- platinum (Fm-3m, No. 225), In_Pt at the (111) intrinsic stacking fault: r2SCAN meta-GGA (remark: this method missed its lab check) change in fault energy per 1% of sites, estimated for a dilute random solid solution -7.3 mJ/m²
- aqueous speciation reaction [TaO(OH)3(H2O)2] + C3H7NO2 = [Ta(C3H7NO2)(OH)5] + H2O, ligand, in any protonation state: β-alaninate: r2SCAN-D4/SMD//B3LYP-D4 with no outer waters (remark: not checked against measurements, and ωB97M-V/SMD's mean absolute error on binding constants is 8.1 log units) log Keq at 25 °C 4.5